Calculated properties

Within HSE06 ΔSCF on r2SCAN geometries, an In atom (neighbours O at 2.07, 2.11, 2.12, 2.16 and 2.19 Å; nearest metal Zn at 3.05 Å) in amorphous InGaZnO_x (In/Ga/Zn molar ratio 1/1/4) (quenched, defect-free, sample ID 5) (remark: not checked against measurements; a learned potential made the glass) is found to have an In 3d XPS binding energy shift vs. the mean over In atoms in the defect-free film of -0.15 eV.

An In atom (with a share of the trapped electrons; neighbours O at 2.05, 2.23, 2.28, 2.41 and 2.53 Å; nearest metal In at 2.75 Å; 2.81 Å from the defect) at an O vacancy holding one H (charge -1; as H on metal; the missing O was bonded to 4 In; nearest metals In at 2.0 Å, In at 2.4 Å, Zn at 2.6 Å, In at 2.8 Å and In at 2.8 Å) in amorphous InGaZnO_x (In/Ga/Zn molar ratio 10/1/1) was studied in HSE06 ΔSCF on r2SCAN geometries (remark: not checked against measurements; a learned potential made the glass; it may ionize in a larger cell; metals trap two of the electrons, and in HSE06 such forms are almost never as stable as charge +1; includes a lasting rearrangement of the glass; without the cell's charged background, about 0.2 eV higher per unit of positive charge), where its In 3d XPS binding energy shift vs. the mean over In atoms in the defect-free film equals -0.25 eV.

Within HSE06 ΔSCF on r2SCAN geometries, an In atom (with a share of the trapped electrons; neighbours O at 2.11, 2.20, 2.21 and 2.27 Å; nearest metal In at 3.02 Å; 3.26 Å from the defect) at interstitial H (charge -1; as a hydroxyl; nearest metals Zn at 2.4 Å, Zn at 2.5 Å, Ga at 2.9 Å, Ga at 3.2 Å and In at 3.3 Å) in amorphous InGaZnO_x (In/Ga/Zn molar ratio 3/1/2) (remark: not checked against measurements; a learned potential made the glass; it may ionize in a larger cell; metals trap two of the electrons, and in HSE06 such forms are almost never as stable as charge +1; includes a lasting rearrangement of the glass; without the cell's charged background, about 0.2 eV higher per unit of positive charge) is found to have an In 3d XPS binding energy shift vs. the mean over In atoms in the defect-free film of -0.50 eV.

Within r2SCAN ΔSCF, an In atom (neighbours O at 2.08, 2.09, 2.13, 2.21, 2.21 and 2.64 Å; nearest metal Ga at 3.25 Å; 2.59 Å from the defect) at interstitial H (charge +1; as a hydroxyl; nearest metals Ga at 2.2 Å, In at 2.6 Å, In at 2.6 Å, In at 2.7 Å and In at 2.7 Å) in a-InGaO (In:Ga = 3:1) (remark: not checked against measurements; a learned potential made the glass; without the cell's charged background, about 0.2 eV higher per unit of positive charge) is found to have an In 3d XPS binding energy shift vs. the mean over In atoms in the defect-free film of 0.34 eV.

Within LAK ΔSCF on r2SCAN geometries, an In atom (with a share of the trapped electrons; neighbours O at 2.15, 2.16, 2.35 and 2.35 Å; nearest metal Zn at 2.96 Å; 1.63 Å from the defect) at an O vacancy with one H 3.8 Å away (charge -1; as H on metal; the missing O was bonded to 1 Ga and 2 Zn; the metals nearest to the vacant site are In at 1.6 Å, In at 1.8 Å, Zn at 1.9 Å, Zn at 3.5 Å and In at 3.6 Å) in amorphous InGaZnO_x (In/Ga/Zn molar ratio 5/1/3) (remark: not checked against measurements; a learned potential made the glass; it may ionize in a larger cell; metals trap two of the electrons, and in HSE06 such forms are almost never as stable as charge +1; without the cell's charged background, about 0.2 eV higher per unit of positive charge) is found to have an In 3d XPS binding energy shift vs. the mean over In atoms in the defect-free film of -0.41 eV.

Within PBEsol ΔSCF on HSE06 geometries, an In atom (bonded to 5 O at 2.03 to 2.29 Å; 2.7 Å from the defect's centre; 1.3 Å into the amorphous InGaZnO4 from the interface) at an O vacancy (charge +2; 2.4 Å into the amorphous InGaZnO4 from the interface) in a stack of amorphous InGaZnO4 capped with amorphous HfO2 (remark: atoms' shifts narrowly missed their lab check; one small model of the interface; includes a wider rearrangement of the stack; atoms move off their sites) is found to have an In 3d CLS vs. the same atom with the defect absent of 0.48 eV, an In 3d core-level shift in the initial-state approximation, with respect to the same atom in the absence of the defect of 0.49 eV and a final-state term of ΔE_B(In 3d) relative to the same atom in the defect-free model of -0.01 eV.

A metal with a share of the trapped electrons at an O vacancy (charge 0) in non-crystalline In2O3 was studied in r2SCAN ΔSCF (remark: not checked against measurements; a learned potential made the glass; most sites may ionize in a larger cell; some sites aren't minima in HSE06; some sites include a lasting rearrangement of the glass), where its In 3d core-level shift (CLS) averaged over 37 In sites and referenced to the mean In binding energy in the defect-free film equals -0.28 eV, its minimum In 3d core-level shift (CLS) across 37 In sites, referenced to the mean In binding energy in the defect-free film equals -0.84 eV, its highest indium 3d binding-energy shift among the 37 sites occupied by indium, with that element's mean in the defect-free film taken as zero equals 0.21 eV, its 1σ scatter in ΔE_B(In 3d) over 37 sites where the atom is In equals 0.20 eV, its ΔE_B(In 3d) relative to the In average in the defect-free film (mean of the 5 sites coordinated to 3 O) equals -0.40 eV and its ΔE_B(In 3d) relative to the In average in the defect-free film (mean of the 21 sites coordinated to 4 O) equals -0.25 eV.

Within r2SCAN ΔSCF, an In atom (neighbours O at 2.05, 2.08, 2.13, 2.22, 2.33 and 2.40 Å; nearest metal Ga at 3.06 Å) in amorphous In-Ga-Zn oxide (In:Ga:Zn = 1:4:1) (defect-free, quenched sample 5) (remark: not checked against measurements; a learned potential made the glass) is found to have an In 3d XPS binding energy shift vs. the mean over In atoms in the defect-free film of 0.12 eV.

Within HSE06 ΔSCF on r2SCAN geometries, the metal atom (of those within 4 Å) whose 1s level changes most at interstitial H (charge +1) in amorphous InGaZnO4 (cooled at 3 K/ps) (remark: not checked against measurements; a learned potential made the glass; without the cell's charged background, about 0.2 eV higher per unit of positive charge; some sites include a lasting rearrangement of the glass) is found to have a ΔE_B(In 3d) relative to the In average in the defect-free film (mean of the 9 sites coordinated to 5 O) of 0.32 eV and a ΔE_B(In 3d) relative to the In average in the defect-free film (mean of the 9 sites coordinated to 6 O) of 0.08 eV.

Within HSE06 ΔSCF on r2SCAN geometries, an In atom (neighbours O at 2.13, 2.14, 2.16, 2.19, 2.19 and 2.62 Å; nearest metal Ga at 3.04 Å; 1.94 Å from the defect) at an O vacancy (charge +2; the missing O was bonded to 1 In and 2 Ga; nearest metals In at 1.9 Å, Ga at 2.5 Å, Ga at 2.6 Å, Ga at 3.0 Å and Ga at 3.3 Å) in amorphous InGaZnO_x (In/Ga/Zn molar ratio 2/3/1) (remark: not checked against measurements; a learned potential made the glass; without the cell's charged background, about 0.2 eV higher per unit of positive charge) is found to have an In 3d XPS binding energy shift vs. the mean over In atoms in the defect-free film of 0.52 eV.

Within LAK ΔSCF on r2SCAN geometries, an In atom (with a share of the trapped electrons; neighbours O at 2.21, 2.25, 2.31, 2.35 and 2.40 Å; nearest metal In at 2.84 Å; 5.91 Å from the defect) at interstitial H (charge -1; as a hydroxyl; nearest metals In at 2.5 Å, In at 2.6 Å, In at 2.7 Å, Ga at 2.8 Å and Ga at 3.1 Å) in amorphous In-Ga oxide (In:Ga = 2:1) (remark: not checked against measurements; a learned potential made the glass; metals trap two of the electrons, and in HSE06 such forms are almost never as stable as charge +1; includes a lasting rearrangement of the glass; without the cell's charged background, about 0.2 eV higher per unit of positive charge) is found to have an In 3d XPS binding energy shift vs. the mean over In atoms in the defect-free film of -0.29 eV.

Within HSE06 ΔSCF on r2SCAN geometries, an In atom (neighbours O at 2.09, 2.13, 2.22, 2.26 and 2.33 Å; H at 1.92 Å; nearest metal Zn at 2.92 Å; 1.92 Å from the defect) at interstitial H (charge -1; as H on metal; nearest metals In at 1.9 Å, In at 2.0 Å, In at 3.0 Å, Zn at 3.5 Å and Zn at 3.6 Å) in amorphous InGaZnO_x (In/Ga/Zn molar ratio 2/1/3) (remark: not checked against measurements; a learned potential made the glass; usually not the lowest form at this charge; includes a lasting rearrangement of the glass; without the cell's charged background, about 0.2 eV higher per unit of positive charge) is found to have an In 3d XPS binding energy shift vs. the mean over In atoms in the defect-free film of -0.17 eV.

An In atom (with a share of the trapped electrons; neighbours O at 2.04, 2.19 and 2.51 Å; nearest metal In at 2.88 Å; 2.97 Å from the defect) at an O vacancy holding one H (charge -1; as H on metal; the missing O was bonded to 3 In; nearest metals In at 1.8 Å, In at 2.0 Å, In at 3.0 Å, In at 3.5 Å and Zn at 3.5 Å) in a-InZnO (In:Zn = 2:1) was studied in r2SCAN ΔSCF (remark: not checked against measurements; a learned potential made the glass; it may ionize in a larger cell; metals trap two of the electrons, and in HSE06 such forms are almost never as stable as charge +1; includes a lasting rearrangement of the glass; without the cell's charged background, about 0.2 eV higher per unit of positive charge), where its In 3d XPS binding energy shift vs. the mean over In atoms in the defect-free film equals -0.47 eV.

Within HSE06 ΔSCF on r2SCAN geometries, an In atom (with a share of the trapped electrons; neighbours O at 2.18, 2.21, 2.21, 2.25 and 2.36 Å; nearest metal In at 2.89 Å; 3.93 Å from the defect) at interstitial H (charge -1; as a hydroxyl; nearest metals In at 2.6 Å, In at 2.7 Å, In at 2.8 Å, Zn at 3.2 Å and In at 3.2 Å) in amorphous InGaZnO_x (In/Ga/Zn molar ratio 4/1/1) (remark: not checked against measurements; a learned potential made the glass; it may ionize in a larger cell; metals trap two of the electrons, and in HSE06 such forms are almost never as stable as charge +1; without the cell's charged background, about 0.2 eV higher per unit of positive charge) is found to have an In 3d XPS binding energy shift vs. the mean over In atoms in the defect-free film of -0.20 eV.

Within r2SCAN ΔSCF, an In atom (with a share of the trapped electrons; neighbours O at 2.22, 2.26 and 2.29 Å; H at 2.09 Å; nearest metal Zn at 2.74 Å; 2.09 Å from the defect) at an O vacancy holding one H (charge -1; as H on metal; the missing O was bonded to 1 In, 1 Ga and 1 Zn; nearest metals Ga at 1.7 Å, In at 2.2 Å, Zn at 2.4 Å, Zn at 3.1 Å and Zn at 3.2 Å) in amorphous InGaZnO_x (In/Ga/Zn molar ratio 1/1/2) (remark: not checked against measurements; a learned potential made the glass; it may ionize in a larger cell; metals trap two of the electrons, and in HSE06 such forms are almost never as stable as charge +1; without the cell's charged background, about 0.2 eV higher per unit of positive charge) is found to have an In 3d XPS binding energy shift vs. the mean over In atoms in the defect-free film of -0.51 eV.

Within HSE06 ΔSCF on r2SCAN geometries, an In atom (neighbours O at 2.10, 2.13, 2.14 and 2.34 Å; H at 1.77 Å; nearest metal Zn at 2.93 Å; 1.77 Å from the defect) at an O vacancy holding one H (charge -1; as H on metal; the missing O was bonded to 2 In, 1 Ga and 1 Zn; nearest metals Ga at 1.6 Å, In at 2.1 Å, In at 2.2 Å, Zn at 2.9 Å and Zn at 3.0 Å) in amorphous InGaZnO_x (In/Ga/Zn molar ratio 3/2/1) (remark: not checked against measurements; a learned potential made the glass; it may ionize in a larger cell; metals trap two of the electrons, and in HSE06 such forms are almost never as stable as charge +1; without the cell's charged background, about 0.2 eV higher per unit of positive charge) is found to have an In 3d XPS binding energy shift vs. the mean over In atoms in the defect-free film of -0.40 eV.